| Formula | Symmetry | Case | Theory | Density of states within about 0.4 eV of the Fermi energy [states/eV per atom] |
|---|---|---|---|---|
| Pt12AuSb3 | P4/mmm | - | r²SCAN+SOC | 0.489 |
| V12Mo2SiGe | Fm-3 | - | DFT-HSE06 | 0.597 |
| orthorhombic PtSi | Pnma | Zr substituting for Pt, substitution level 1/16 | DFT-HSE06 | 0.227 |
| Sc6IrTe2 | P31m | Pb substituting for Ir, substitution level 1/6 | HISS | 0.666 |